{"formula": "a-InGaZnO (In:Ga:Zn = 2:1:3)", "case": "13 O atoms (those within 4 Å of the defect) at interstitial H (charge -1; as H on metal; nearest metals Zn at 1.9 Å, In at 1.9 Å, Zn at 2.1 Å, Zn at 2.2 Å and In at 3.4 Å)", "xc": "r²SCAN", "remark": "not checked against measurements; a learned potential made the glass; usually not the lowest form at this charge; includes a lasting rearrangement of the glass; without the cell's charged background, about 0.2 eV higher per unit of positive charge", "mean initial-state O 1s binding-energy shift (relative to the same atoms without the defect) [eV]": -0.19}
{"formula": "initially bare rutile TiO2(110), after replacing 7.8 O per nm² by S", "case": "1.15 nm² slab cell", "xc": "r2SCAN+rVV10", "remark": "sensitive to the slab's thickness", "highest occupied level of the slab's upper half (relative to vacuum) [eV]": -6.37, "lowest unoccupied level of the slab's upper half (relative to vacuum) [eV]": -5.71}
{"formula": "c-BN", "case": "chromium dopant on a boron site (Cr_B), charge -2, spin 5/2, about Td symmetry, nucleus: N with 4 B at 1.56 to 1.57 Å, 4.69 Å from the atom with the most spin, mean of 4 alike", "xc": "r2SCAN on HSE06 geometries", "remark": "in a test radical the isotropic part was over 25% off the all-electron value", "isotropic ¹⁴N hyperfine coupling a [MHz]": 0.85, "axial ¹⁴N hyperfine coupling b (A∥ = a + 2b) [MHz]": 0.04}
{"formula": "vapor-phase conversion of BHBr₂ and SiH₄ into BH₂Br and SiH₃Br by exchange of ligands", "xc": "ωB97X-D3(BJ)", "B-Br distance (reacting bond in the first reactant) [Å]": 1.89, "B-Br Mayer bond order (reacting bond in the first reactant)": 1.34, "Hirshfeld charge on the B in the first reactant [e]": 0.12, "Si-H distance (reacting bond in the second reactant) [Å]": 1.48, "Si-H Mayer bond order (reacting bond in the second reactant)": 0.96, "Hirshfeld charge on the Si in the second reactant [e]": 0.29}